Computed values

Task: estimate the r²SCAN result for Ta2Ni3Si [R-3m].
Answer: magnitude of the Ni quadrupole coupling constant 7.25 MHz, highest NQR transition frequency for Ni 3.65 MHz, principal EFG component V<sub>zz</sub> at the Si site -0.45 ×10²¹ V/m² and η of the EFG at Si 0.00

Q: What does r²SCAN give for LaMg2Pd2Ga2 [R-3m]?
A: The ΔH<sub>f</sub> is -0.67 eV per atom.

Task: estimate the r²SCAN result for LaMgNiAl [Cmc2<sub>1</sub>].
Answer: elastic stiffness constant C<sub>11</sub> 121 GPa, elastic stiffness constant C<sub>12</sub> 44.9 GPa, elastic stiffness constant C<sub>13</sub> 53.5 GPa, elastic stiffness constant C<sub>22</sub> 106 GPa, elastic stiffness constant C<sub>23</sub> 44.0 GPa and elastic stiffness constant C<sub>33</sub> 100 GPa

Task: estimate the r²SCAN+rVV10 result for CsLiB2Br8 [R-3].
Answer: convex hull distance ΔE<sub>hull</sub> 15 meV/atom, E<sub>coh</sub> per atom 3.26 eV per atom and volumetric mass density 4.03 g/cc

Task: estimate the r²SCAN result for Ni<sub>5</sub>Ir [Cmmm].
Answer: mean atomic volume 11.3 Å^3/atom

Q: What does r²SCAN+U give for potassium manganese phosphate (KMnPO<sub>4</sub>) [P-1]?
A: The elastic stiffness constant C<sub>45</sub> is -5.7 GPa, the elastic stiffness constant C<sub>46</sub> is -0.5 GPa and the elastic stiffness constant C<sub>56</sub> is -0.8 GPa.

Q: What does r²SCAN give for Sr<sub>3</sub>Rh<sub>3</sub>Si<sub>2</sub> [Pnma]?
A: The Sr 4d PDOS at E<sub>F</sub> (states/eV/Sr atom) is 0.31, the Rh 4d PDOS at E<sub>F</sub> (states/eV/Rh atom) is 0.50 and the Si 3p PDOS at E<sub>F</sub> (states/eV/Si atom) is 0.56.

Task: estimate the r²SCAN result for Sc<sub>6</sub>FeGa<sub>2</sub> [P-62m].
Answer: modulus of rigidity (G) 42.4 GPa, Young's modulus (Y) 107 GPa, ν 0.26, volumetric mass density 4.16 g/cc, bulk modulus under hydrostatic loading 73.1 GPa and universal anisotropy 0.47

Q: What does r²SCAN give for Sc2RuIn [P4/mmm]?
A: The Re ε<sub>r</sub> at 633 nm wavelength is 1.5 and the optical dielectric constant (imaginary part, 633 nm) is 22.

Task: estimate the r²SCAN+rVV10 result for C6H9NO7S [P-1].
Answer: mean Bader atomic volume of carbon 10.9 Å3, mean Bader atomic volume of hydrogen 3.6 Å3, mean Bader atomic volume of oxygen 17.3 Å3, mean Bader atomic volume of nitrogen 7.0 Å3 and mean Bader atomic volume of sulfur 5.2 Å3

Task: estimate the r²SCAN+rVV10 result for K<sub>2</sub>Sc<sub>2</sub>Sb<sub>2</sub>O [I4/mmm].
Answer: principal EFG component V<sub>zz</sub> at the O site -2.67 ×10²¹ V/m², η of the EFG at O 0.00, magnitude of the O quadrupole coupling constant 1.65 MHz and highest NQR transition frequency for O 0.496 MHz

Q: What does r²SCAN give for Heusler TmAu<sub>2</sub>In [Fm-3m]?
A: The Fermi-level density of states g(E<sub>F</sub>) in the presence of SOC is 0.37 per eV per atom.

Task: estimate the r²SCAN result for V<sub>6</sub>FeSn [Pm-3].
Answer: V 3d PDOS at E<sub>F</sub> (states/eV/V atom) 1.02, Fe 3d PDOS at E<sub>F</sub> (states/eV/Fe atom) 0.50, Sn 5s PDOS at E<sub>F</sub> (states/eV/Sn atom) 0.026 and Sn 5p PDOS at E<sub>F</sub> (states/eV/Sn atom) 0.13

Task: estimate the r²SCAN shifted to the HSE06 gap result for AmSb<sub>5</sub>O<sub>12</sub> [R-3m].
Answer: direct absorption edge (α = 1 μm⁻¹) 3.39 eV, calculated absorption onset relative to the band gap 0.06 eV, direct absorption edge (α = 10 μm⁻¹) 6.82 eV, coefficient of direct absorption for 589 nm light 0.00 per μm and theoretical maximum power conversion efficiency of a 0.5 μm thick solar cell from direct absorption 0.6 %

Task: estimate the r²SCAN result for LaAg<sub>3</sub>Ti<sub>4</sub>O<sub>12</sub> [Im-3].
Answer: magnetization 0.10 T and spin polarization at E<sub>F</sub> -100 %

Task: estimate the r²SCAN result for Y<sub>4</sub>CSe<sub>3</sub> [Cmmm].
Answer: DOS at E<sub>F</sub> 0.29 per eV per atom

Q: What does r²SCAN+U+rVV10 shifted to the HSE06 gap give for CeVI6 [P-31m]?
A: The calculated absorption onset relative to the band gap is 0.08 eV, the direct absorption edge (α = 10 μm⁻¹) is 1.89 eV, the coefficient of direct absorption for 589 nm light is 10 per μm and the theoretical maximum power conversion efficiency of a 0.5 μm thick solar cell from direct absorption is 16.3 %.

Q: What does r²SCAN give for recoil-free γ-ray resonance absorption by tin-119 in Y<sub>3</sub>CoGa<sub>3</sub>Sn<sub>2</sub> [P-62m]?
A: The Sn isomer shift relative to CaSnO<sub>3</sub> or SnO<sub>2</sub> is 1.87 mm/s, the quadrupolar splitting for Sn is 1.42 mm/s, the principal EFG component V<sub>zz</sub> at the Sn site is -17.1 ×10²¹ V/m² and the η of the EFG at Sn is 0.00.

Q: What does r²SCAN+U give for MnInF6 [P-1]?
A: The local magnetic moment on Mn is 3.32 μB.

Task: estimate the r²SCAN+U result for CuIrTaO<sub>6</sub> [Pc].
Answer: Weiss temperature -55 K

Q: What does r²SCAN give for YScRuAg [P4mm] (remark: metallic, and in good metals electrons carry most of the heat)?
A: The electronic thermal conductivity LσT at room temperature (Wiedemann–Franz) is 49 W m⁻¹ K⁻¹, the K/μ is 2.40, the longitudinal sound velocity v<sub>L</sub> is 4.55 km/s, the transverse sound velocity is 2.35 km/s, the average acoustic velocity is 2.64 km/s, the Debye temperature θ<sub>D</sub> is 290 K and the amorphous limit of the lattice thermal conductivity is 0.70 W m⁻¹ K⁻¹.

Q: What does r²SCAN+rVV10 give for KCuZrTeS<sub>2</sub> [Cmcm]?
A: The ΔH<sub>f</sub> is -1.28 eV per atom.

Q: What does r²SCAN give for NaIn<sub>2</sub>SbO<sub>6</sub> [R3]?
A: The first-neighbor distance r(Sb–O) is 1.99 Å, the first-neighbor distance r(In–O) is 2.10 Å and the first-neighbor distance r(Na–O) is 2.24 Å.

Task: estimate the r²SCAN result for YbS<sub>2</sub> [P-1].
Answer: Fermi-level density of states g(E<sub>F</sub>) in the presence of SOC 1.34 per eV per atom